Formula & Space group & Theory & Result \\
\hline
Ag$_5$SbSe$_5$ & C2/m, no. 12 & r²SCAN & Ag 4d PDOS at E$_F$ (states/eV/Ag atom) 0.16; Sb 5s PDOS at E$_F$ (states/eV/Sb atom) 0.14; Sb 5p PDOS at E$_F$ (states/eV/Sb atom) 0.15; Se 4p PDOS at E$_F$ (states/eV/Se atom) 0.54 \\
Yb$_2$CoRuO$_6$ & P$\bar{1}$, no. 2 & r2SCAN+U & minimum ruthenium–oxygen bond distance d$_{min}$ 1.96 Å; minimum cobalt–oxygen bond distance d$_{min}$ 2.02 Å; minimum ytterbium–oxygen bond distance d$_{min}$ 2.22 Å \\
AgMgIn$_4$Se$_8$ & R3m, no. 160 & r2SCAN+rVV10 & volume per atom 25.6 Å³ per atom \\
Cs$_2$RbSnSb$_2$ & Ibam, no. 72 & r2SCAN+rVV10 & imaginary part of the dielectric constant due to interband transitions at 0.5 eV 0.27; imaginary part of the dielectric constant due to interband transitions at 0.75 eV 0.11; imaginary part of the dielectric constant due to interband transitions at 1 eV 2.0; imaginary part of the dielectric constant due to interband transitions at 1.25 eV 6.6; imaginary part of the dielectric constant due to interband transitions at 1.5 eV 5.8; imaginary part of the dielectric constant due to interband transitions at 2 eV 4.9 \\
B20 RuGe & P213 & r2SCAN shifted to the HSE06 gap & long-wavelength refractive index 5.66; ion-clamped dielectric constant 32.0; 589 nm refractive index 5.26; direct optical absorption onset E$_{onset}$ at 1 μm⁻¹ 0.70 eV; calculated absorption onset relative to the band gap 0.09 eV; direct optical absorption onset E$_{onset}$ at 10 μm⁻¹ 0.70 eV \\
Li$_2$PtPoO$_6$ & Pnn2, no. 34 & r²SCAN & average QTAIM atomic volume of Li 3.0 Å^3; average QTAIM atomic volume of Pt 12.2 Å^3; average QTAIM atomic volume of Po 12.8 Å^3; average QTAIM atomic volume of O 13.4 Å^3 \\
Zr$_3$PdPt$_2$InAl$_2$ & Amm2, no. 38 & r²SCAN & minimum palladium–aluminum bond distance d$_{min}$ 2.56 Å; minimum platinum–aluminum bond distance d$_{min}$ 2.68 Å; minimum palladium–indium bond distance d$_{min}$ 2.71 Å; minimum zirconium–platinum bond distance d$_{min}$ 2.76 Å; minimum zirconium–palladium bond distance d$_{min}$ 2.80 Å \\
GeO$_2$ & I$\bar{4}$2d, no. 122 & r2SCAN+SOC & spin-splitting energy ΔE (VB) 0.00 meV; spin splitting Δ$_{CB}$ 0.00 meV \\